HSE06 predicts that Pd8GeS in P-4 has a calculated band-gap energy of 0.0 eV.
r²SCAN predicts that Ta2IrAl3 in P4/mmm has a formation energy per atom of -0.5 eV per atom.
r²SCAN gives the hexagonal Pt$_{2}$Re$_{2}$N (0001) surface in No. 194 a specific surface energy of 0.9 J m-2.
r²SCAN+rVV10 gives the tetragonal TiCd$_{4}$O$_{2}$F$_{8}$ (001) surface in No. 129 an ionisation energy I at the semilocal level of 7.97 eV and a χ (semilocal DFT) of 6.25 eV.